* V5P3 (P63/mcm), neutral antisite P on the vanadium sublattice (8-fold site), 32-atom cell, P-rich: LDA (remark: doubtful: it includes the strain energy of another functional's geometry) formation energy 1.36 eV
* In5AlAs4Sb2 (P1), neutral Cu at an interstitial site, 24-atom cell, from the pure elements: optB88-vdW (remark: doubtful: it includes the strain energy of another functional's geometry) formation energy 1.77 eV